DFT results

SevenNet-l3i5 (machine-learned potential) predicts that orthorhombic Al2AsGa2N3 (Pmm2, orthorhombic) (remark: doubtful: it relaxed to a cell whose proportions differ from the given one's by over 8%) has a wavenumber of the lowest-lying optical phonon at the Brillouin zone centre (negative if imaginary) of 85.47 1/cm.
hybrid DFT (HSE06) predicts that cubic Ag2CaIn (Fm-3m, cubic) (at a pressure of 3 GPa) has an electronic density of states near the Fermi level (within about 0.2 eV) of 0.364 states/eV per atom and a mean Fermi speed of 9.335 10⁵ m/s.
SOGGA predicts that Au2MgZn (P4/mmm) (on the lattice of Au2AgZn) (remark: without LO-TO splitting) has a highest Γ-point phonon frequency of 255 1/cm.
r²SCAN-L gives cubic Bi3Hf4Ir4Sb (P-43m, cubic) a formation energy per atom of -0.71 eV atom⁻¹.
HISS gives Tb2O2S (P-3m1) a mean atomic volume of 16.6 Å³/atom.
r²SCAN0 predicts that trigonal Al3As2P (P3m1, trigonal) has a theoretical band gap of 2.95 eV.
DFT-PBEsol gives tetragonal Co4Fe3Ge (P4/mmm, tetragonal) a mean atomic volume of 11.1 Å³/atom.
DFT (r2SCAN) predicts that cubic GeSr2 (Fm-3m, cubic) has a ν_VRH of 0.235, a longitudinal wave velocity of the polycrystalline aggregate of 3.890 km s⁻¹, a transverse sound velocity v_t of the polycrystalline aggregate of 2.288 km s⁻¹ and a θ_D from elastic constants of 226.0 K.
HSE06+D3 gives PbBrI (R-3m) (at 2 GPa) a mean atomic volume of 35.9 Å³/atom.
PET-OMat-S (machine-learned potential) predicts that hexagonal Ba3MgO4 (P6_3/mmc, hexagonal) (remark: doubtful: the cell is unstable against strain in DFT) has a stiffness matrix element C11 of -26.44 GPa, a stiffness matrix element C12 of 203.2 GPa, a stiffness matrix element C13 of 30.50 GPa, a stiffness matrix element C33 of 168.6 GPa and a stiffness matrix element C44 of 22.10 GPa.
DFT (r2SCAN) gives Cd2Mg2STe3 (Pmm2) a formation energy per atom of -0.89 eV atom⁻¹.
HLE17 predicts that Cs2MoF5 (P4/mmm) (-1.5% biaxial strain in the (001) plane) (remark: not the ground state) has a maximum site-projected spin moment of 2.661 μB.